First-principles data

Calculations on Er2Zr2O7 in C2/m with r2SCAN (remark: doubtful) yield a hole mass (harmonic mean over directions) of 8.136 m_e.

Calculations on a neutral Cd vacancy in LiCdBO3 in P-6 (36-atom cell) with PBEsol+D3 (remark: doubtful: the moment doesn't fit the electron count, so bands are partly filled on this k-mesh) yield a net spin moment of the cell of 1.82 μB and a largest spin moment on one atom of 0.495 μB.

With SG4, we obtain for tetragonal Sc<sub>5</sub>Ir<sub>4</sub>Ga in P4/mmm (remark: doubtful: it includes the strain energy of another functional's geometry) a formation energy of -0.9 eV/atom.

Calculations on a (110)-oriented surface of monoclinic Sn<sub>5</sub>Te<sub>6</sub> in C2/m (film 12.4 angstroms in thickness) with HSEsol (remark: doubtful: it includes the strain energy of another functional's geometry) yield a surface energy of 0.2 J/m2.

With PBEsol+U, we obtain for monoclinic Ti<sub>6</sub>O<sub>11</sub>Cl in Cm (large pair separation) a calculated widest gap near the Fermi level of 1.625 eV and a calculated gap between filled and empty levels of 0.000 eV.

Calculations on orthorhombic CrIr<sub>3</sub> in Pmmn with PBEsol yield a formation energy of -0.2 eV/atom.

Calculations on monoclinic Bi<sub>2</sub>SSeI<sub>2</sub> in Pm with HSEsol yield a calculated band gap of 1.9 eV.

With PET-OMat-S (machine-learned potential), we obtain for a substitutional Mo impurity at the Sc site (site 2 of 2) in monoclinic Sc<sub>6</sub>PTe<sub>3</sub>Se<sub>2</sub> in C2/m (1/18 substitution) a substitution energy of 3.2 eV.

Calculations on neutral antisite P on the B sublattice (site 3 of 3) in monoclinic Ga<sub>2</sub>Al<sub>2</sub>B<sub>3</sub>P<sub>7</sub> in Cm (42-atom cell, chemical potentials of the pure elements) with PBEsol yield a formation energy of 0.9 eV.

Calculations on a neutral Al vacancy (site 2 of 2) in Ga3Al4As7 in Imm2 (28-atom cell, from the pure elements) with PBEsol (remark: doubtful) yield a formation energy of 3.7 eV.

Calculations on neutral He at an interstitial site in monoclinic NaNbS<sub>6</sub> in Cc (32-atom cell, chemical potentials of the pure elements) with PBEsol yield a formation energy of 0.3 eV.

Calculations on Li2MgMnF6 in R3 with WC yield a largest spin moment on one atom of 4.561 μB.